Simulation summary

Within PBEsol, Mn on the Sc site in Al3Ga2PtSc3 in P-62m (1 in 9) is found to have a substitution energy of 2.43 eV. K2ZrF6 in C2/c was studied in HSE06, where its theoretical widest gap near the Fermi level equals 8.079 eV and its theoretical gap between filled and empty levels equals 8.079 eV. Within PBEsol, Pb on the Mg site (3-fold site) in Mg7Ba6 in R-3m (1 in 14) is found to have a density of states within about 0.4 eV of the Fermi level of 1.031 states/eV per atom. a Rh2FeGe(100) slab in I4/mmm (5.9 Å film) was studied in r2SCAN, where its net moment equals 1.01 μB/atom.